1. rhombohedral Bi2Se3 [R-3m], interstitial K: r²SCAN+rVV10 Bader charge on K for defect charge state q = +1 0.73 e
2. Zn2SnO4 [P4122], K on Zn's site, on the 4c site with 4 O neighbours at a mean 1.99 Å: r²SCAN Bader charge on K for defect charge state q = -1 0.81 e